First-principles data

Crystal  Space group  Case  Theory  Mean surface energy [J/m²]  Mean tensile surface stress averaged over directions [N/m]
(1 0 0) Pr2Pd2In surface  P4/mbm  top layer In, then Pd and, on the other side, top layer Pd, then Pr  r²SCAN  1.16  0.3
(10-10) YMgAg surface  P-62m  top layer Mg, then Ag and, on the other side, top layer YMgAg, then Mg  r²SCAN  1.10  0.5
(1 1 0) Fe9Co7 surface  Pm-3m  top layer Fe5Co3, then Fe4Co4 and, on the other side, top layer Fe4Co4, then Fe5Co3  r²SCAN  2.71  2.4
(1 0 0) Ca2In9Ga surface  P4/mmm  top layer a half layer of In, then Ca2In3Ga  r²SCAN  0.52  0.5
GdCo2Si2  I4/mmm  (001) surface, ending in Si over 2 Co and, on the other side, ending in Gd over Si  r²SCAN  1.77  0.7
(0 0 1) Sr2MgPt4Sn3 surface  P-4m2  top layer a half layer of Sr, then Sn and, on the other side, top layer a half layer of Sr, then Pt  r²SCAN  0.98  0.3
(0 0 1) Fe3CoAl4 surface  P4/mmm  top layer Fe, then Al, Fe, Al and Co and, on the other side, top layer Al, then Fe, Al and Co  r²SCAN  2.66  1.6
(1 1 1) cubic Laves phase TaCo2 surface  -  top layer Ta, then Co and, on the other side, top layer 3 Co, then Ta  r²SCAN  2.98  3.4
(1 0 1) chalcopyrite silver gallium selenide surface  -  top layer Ag, then Se and, on the other side, top layer Se, then Ga  r²SCAN  0.36  0.0
(10-11) CdInPSe surface  R3m  top layer Se, then In and, on the other side, top layer Cd, then P  r2SCAN+rVV10  0.90  0.3
TiNbGaC  P-6m2  (0001) surface, ending in Ga over Ti and, on the other side, ending in Ti over C  r²SCAN  2.31  1.5
Zr2Ir  I4/mcm  (110) surface, ending in 2 Zr over Zr and, on the other side, ending in Zr over 2 Ir  r²SCAN  1.91  1.3